Simulation summary

α-cristobalite SiO2(101) with 4.9 single silanols per nm², reaction O-H* + HfCl4 → O-HfCl3* + HCl, 1.63 nm² cell by rev-vdW-DF2//r2SCAN+rVV10 (remark: not checked against measurements) => reaction energy to the adsorbed products, relative to the separated reactants -0.66 eV, net reaction energy with reactants and products at infinite separation -0.35 eV, reaction energy from the separated reactants to the separated products, with the surface annealed -0.48 eV, gaseous product desorption energy 0.31 eV
Al(CH3)3Cl* + WOCl3* → Al(CH3)2Cl* + WO(CH3)Cl3* on W(110) by rev-vdW-DF2 (remark: this method puts whole depositions too far uphill; a bond is so stretched that an adsorbate may be little more than its pieces) => ΔE of reaction with adsorbates at infinite separation 0.85 eV